Computed values

DFT (r2SCAN) gives CsCl-type NiAl(110) carrying a lone Ru adsorbate in every surface cell (surface unit cell of area 93 Å²) an average Al–Ru bond length between deposited atoms and the substrate of 2.44 Å and an average Ni–Ru bond length between deposited atoms and the substrate of 2.30 Å.

r2SCAN ΔSCF on HSE06 geometries predicts that a Si atom (bonded to 1 F at 1.60 Å, 1 O at 1.62 Å and 2 N at 1.70 to 1.77 Å; bonded to the added F; 4.1 Å into the amorphous Si4O5N2 from the interface) at a Si dangling bond (backed by two N and one O) with added F (charge 0; 4.1 Å into the amorphous Si4O5N2 from the interface) in a stack of Si4O5N2/Si(001) interface (remark: atoms' shifts narrowly missed their lab check; one small model of the interface; the frozen core made Si's shifts 12% too large in test molecules; includes this model's interface dipole) has a BE(Si 2p) − mean BE(Si 2p inside defect-free Si) of 4.00 eV.

rev-vdW-DF2//r2SCAN+rVV10 predicts that the reaction [CH3O3S]* + HfCp(NMe2)3 → NMe2* + [CH3O3S]Hf(C5H5)(NMe2)2* (HfCp(NMe2)3 = (cyclopentadienyl)tris(dimethylamido)hafnium) at a full inhibitor layer of methanesulfonic acid (bound by MeSO3H + OH* → CH3SO3* + H2O; 4.2 per nm²) on amorphous HfO2 surface with an OH density of 6.7 nm⁻² (in-plane cell area 1.19 nm²) (remark: not checked against measurements; from a constrained structure, not a true saddle; one patch of a glass that a learned potential made) has a saddle-point energy relative to the isolated reactants of 1.34 eV and a barrier height measured from the adsorbed state of 2.02 eV.

DFT (r2SCAN) predicts that an In atom (bonded to 5 O; 3.51 Å from the defect) at interstitial H (charge -1; as a hydroxyl; nearest metals In at 2.6 Å, Zn at 2.7 Å, In at 2.7 Å, Ga at 3.0 Å and Ga at 3.1 Å) in a-InGaZnO4 at a low density of 4.75 g/cm³ (remark: not checked against measurements; a learned potential made the glass; metals trap two of the electrons, and in HSE06 such forms are almost never as stable as charge +1; without the cell's charged background, about 0.2 eV higher per unit of positive charge; with the core hole its sign may differ) has an initial-state contribution to the In 1s binding energy shift from the average over In atoms in the defect-free film of 0.06 eV and an initial-state In 1s core-level binding energy shift relative to the same atom in the defect-free structure of 0.07 eV.

transition-state theory on r2SCAN+rVV10 gives the etch step (*Si)2SiCl2 + F2(g) → (*Si)SiCl2F + *SiF (F2 breaking the Si-Si back bond; once the site has reacted with 1 Cl2) on Si(111), with one Cl on each top Si atom (1.15 nm² cell) (remark: this method missed its lab check on barriers; a lower path may exist; a structure isn't fully relaxed; an adsorbed atom starts beneath the surface; includes the strain of a crowded layer) a log10 of the rate in s⁻¹ at which a free site reacts over the barrier with the gas at 1 Torr, 25 °C of -3.0, a log10 of the rate in s⁻¹ at which a free site reacts over the barrier with the gas at 1 Torr, 250 °C of -0.2, a log10 of the rate in s⁻¹ at which a free site reacts over the barrier with the gas at 1 Torr, 600 °C of 1.4 and a log10 of the surface reaction rate constant in s⁻¹ at 25 °C, from the adsorbed state of 4.3.

transition-state theory on HSE06-D3(BJ)//r2SCAN+rVV10 gives butanethiol adsorbed on amorphous WO3 with 4.1 OH per nm² (a model of tungsten's native oxide) (1.46 nm² cell, gas at 10 Pa) (remark: not checked against measurements; one patch of a glass that a learned potential made) a log10 of the equilibrium site occupancy (fraction of sites) by the intact molecule at 250 °C, neglecting reactions of -4.2.

transition-state theory on ωB97M-V//r2SCAN+rVV10 gives the etch step (*Ge)2(*SiH)GeH + HCl(g) → (*Ge)2GeHCl + *SiH2 (HCl breaking the Ge-Si dimer bond) on H-terminated Si0.5Ge0.5(100)-(2×1) surface with one H per dimer atom (1.22 nm² slab cell) (remark: r2SCAN+rVV10 missed its lab check on barriers; one random arrangement of the alloy) a log10 of the rate in s⁻¹ at which a free site reacts over the barrier with the gas at 1 Torr, 25 °C of -19.7, a log10 of the rate in s⁻¹ at which a free site reacts over the barrier with the gas at 1 Torr, 250 °C of -9.9, a log10 of the rate in s⁻¹ at which a free site reacts over the barrier with the gas at 1 Torr, 600 °C of -4.5, a log10 of the surface reaction rate constant in s⁻¹ at 25 °C, from the adsorbed state of -14.0 and a log10 of the surface reaction rate constant in s⁻¹ at 250 °C, from the adsorbed state of -3.3.

PBE0-D3(BJ)/SMD//B3LYP-D4 gives the reaction in water in which ethaneperoxoic acid oxidizes the germanium cluster model GeH(GeH3)(OH)-H at its Ge–H bond (one-step oxidation, [etchant] = 1 M, 3 extra explicit H2O) (remark: this method missed its lab check; B3LYP-D4 and ωB97M-V disagree, so the saddle may be misplaced; ωB97M-V's barriers for Ge and SiGe are far above those from measured etch rates) a maximum Gibbs energy rise from the reactants or any minimum to a later transition state at 25 °C of 93.1 kJ/mol and a log10 of the Eyring rate constant per bond (s⁻¹) at 25 °C and 1 M etchant of -3.5.

rev-vdW-DF2 gives CH3OH/Ir(111) a ZPE change on adsorption of 0.06 eV, a q_Bader(ads) of 0.09 e, a work function change upon adsorption at one adsorbate per 1.03 nm² of -0.88 eV and a top harmonic vibrational frequency of the adsorbed species of 3523 cm⁻¹.

PBE0-D3(BJ)//ωB97M-V gives the gas-phase reaction MoO2(acac)2 + NH3 → MoO2(NH2)(acac) + Hacac (acac: acetylacetonato) (remark: not checked against measurements; the saddle lies below the separated products; the barrier from the reactants' complex may be much higher) a single-step enthalpy barrier at 298 K from separated reactants of 17.1 kJ/mol.

r2SCAN+rVV10 predicts that the etch step (*O)SiF3 + HF(g) + HF(g) → *OH + HF(g) + SiF4(g) (HF breaking the last Si-O back bond, with a second HF as the proton's relay; once the site has reacted with 2 HF) on amorphous SiO2 with 4.1 OH per nm² (at a site where one Si atom starts bonded to F at 1.56, F at 1.57, F at 1.57, O at 1.60 Å, 1.45 nm² cell) (remark: not checked against measurements; one patch of a glass that a learned potential made; one site of one small amorphous model; the surface is metastable, as it has a lower form) has a joint adsorption energy of both molecules prior to reaction, with negative values for bound states of -1.08 eV, a net reaction energy including product desorption, relative to the separated reactants of -0.03 eV, an overall reaction energy at the most favorable site found, separated reactants to separated products of -0.21 eV and a reaction energy from the separated reactants to the adsorbed products, before desorption of -0.91 eV.

rev-vdW-DF2 predicts that NH2N* → NHN* + H* on Mo(321) (remark: not checked against measurements) has a ΔE_rxn (species adsorbed separately) of -0.56 eV.

LAK ΔSCF on r2SCAN geometries predicts that an O atom (bonded to 2 Ti at 1.76 to 2.13 Å and 1 Hf at 2.09 Å; 3.1 Å from the defect's centre; 2.0 Å into the monoclinic HfO2(010) from the electrode's outer plane) at Si on Hf's site (3.4 Å into the monoclinic HfO2(010) from the electrode's outer plane) in a stack of monoclinic HfO2(010) between TiN(001) electrodes with 7.5 more O per nm² (remark: atoms' shifts narrowly missed their lab check; one small model of the interface; the oxide's binding energies are probably too high) has an O 1s BE (vs. E_F, calibrated to one measured line) of 529.78 eV.

transition-state theory on optB88-vdW//r2SCAN+rVV10 gives the reaction [C11H19O2]* + MoCl5 → Cl* + [C11H19O2]MoCl4 at a full inhibitor layer of 2,2,6,6-tetramethyl-3,5-heptanedione (enol) (bound by Hthd + NH2* → C11H19O2* + NH3; 1.7 per nm²), less one molecule per cell, on amorphous Si3N4 with surface densities of 4.3 NH2 and 4.3 NH per nm² (1.16 nm² supercell, gas pressure 10 Pa) (remark: not checked against measurements; a higher saddle may lie on the way; from a constrained structure, not a true saddle; its edge-sharing tetrahedra may be unusually reactive; one patch of a glass that a learned potential made; the adsorbed precursor is ionized, so this holds only at about one per cell; the reference layer relaxed to a lower form; the slab has a lower form; with estimated vibrations) a log10 of the first-order rate constant for reaction of the adsorbed species, in s⁻¹, at 400 °C of -15.8.

ωB97M-V//r2SCAN+rVV10 gives the etch reaction CoCl2(s) + NH3(g) → CoCl2(NH3)(g) of CoCl2 (bulk) (R-3m) (remark: only r2SCAN+rVV10 has a lab check's verdict) an overall reaction energy, normalized per atom removed of 1.21 eV.

ωB97M-V/C-PCM//B3LYP-D4 predicts that the HF-assisted Si-Ge hydrolysis step in aqueous etching of SiGe (modeled by the SiH2(GeH3)-GeH3 cluster) (1 M etchant, +3 explicit H2O, direct reaction, no adduct formed) (remark: this method missed its lab check; ωB97M-V's barriers for Ge and SiGe are far above those from measured etch rates) has a maximum Gibbs energy rise from the reactants or any minimum to a later transition state at 25 °C of 136.2 kJ/mol and a log10 of the Eyring rate constant per bond (s⁻¹) at 25 °C and 1 M etchant of -11.1.

r2SCAN+rVV10 gives the etch step (*AsF)(*F)GaF2 → the surface without it + GaF3(g) (GaF3 leaving; once the site has reacted with 3 F2) on clean GaAs(110) slab (1.35 nm² slab cell) (remark: the saddle covers only part of the step) a net Bader charge on the reacting As atom at the saddle point of 0.13 e and a net Bader charge on the reacting F atom at the saddle point of -0.76 e.

HSE06-D3(BJ)//r2SCAN+rVV10 predicts that the reaction [C6H4N3]* + Mo(CO)6 → [C6H4N3]Mo(CO)5* + CO at a full inhibitor layer of benzotriazole (bound by benzotriazole + OH* → C6H4N3* + H2O; 3.6 per nm²) on amorphous Al2O3 surface with an OH density of 7.2 nm⁻² (in-plane cell area 1.11 nm²) (remark: not checked against measurements; one patch of a glass that a learned potential made; the slab has a lower form) has a saddle-point energy relative to the isolated reactants of 1.19 eV, a barrier height measured from the adsorbed state of 1.83 eV, a reaction energy to the adsorbed products, relative to the separated reactants of 0.31 eV and an energy of the separated products relative to the separated reactants of 0.51 eV.

PBE0-D3(BJ)//ωB97X-D3(BJ) gives the gas-phase dissociative ionization e⁻ + ZrF4(PMe3) → ZrF4⁺ + PMe3 + 2 e⁻ (remark: not checked against measurements) a thermodynamic energy threshold E_thr at 0 K of 14.53 eV.

RPBE ΔSCF on r2SCAN+rVV10 geometries predicts that a surface W atom (bonded to H and 10 W, and to N of the adsorbate; 0.2 Å above the adsorbate-free surface's top heavy atom) beside reacted Ti(NMe2)4 (split into C8H23N4Ti (on W) and H (on W)) on bare W(110) (coverage 0.88 per nm²) (remark: its lab check passed, but had no case like this; other products may be lower) has a W 4f7/2 BE (vs. E_F, one-point calibration to experiment) of 31.39 eV and a ΔE_B(W 4f7/2) relative to the substrate line of 0.00 eV.

RPBE on rescaled rev-vdW-DF2 geometries gives H penetration into stepped Ru(10-15) (from the most stable adsorbed state of H to its most stable absorbed state at depth ≤ 2.15 Å, at 1.0 atoms/nm²) an overall ΔE‡ (no ZPE correction) of 1.23 eV.

B3LYP-D4/C-PCM gives the intermediate in the aqueous cleavage of the Si-O bond of Si(CH3)3-OSi(OH)3 (a cluster model of a silylated oxide or low-k film) by HF (3 further explicit waters, etchant at 1 mol/L, associative path; at this point: adduct) a Si(central)–O(leaving) bond length of 1.853 Å, a new-bond length d(Si–F) of 1.969 Å and a new bond–leaving group bond angle of 171 degrees.

DFT (r2SCAN) predicts that an O atom (bonded to 2 In and 1 Ga at 1.81 to 2.14 Å) in amorphous In-Ga-Zn oxide (In:Ga:Zn = 3:1:2) (defect-free, quenched sample 1) (remark: such values missed their lab check; a learned potential made the glass) has a ¹⁷O quadrupole coupling constant (C_Q) of 4.83 MHz and a quadrupole asymmetry parameter η of 0.77.

r2SCAN+rVV10 gives SiH2I2 on clean NiSi(010) (Pnma setting, b the shortest axis) (adsorbed as the whole molecule, 0.89 per square nanometre) (remark: not checked against measurements; partly dissociated, with a bond stretched by over 18%; the thin slab distorts; the surface is metastable, as it has a lower form; at best metastable, as a reacted form is lower in r2SCAN+rVV10) an adsorption energy, negative when adsorption is favourable of -2.45 eV.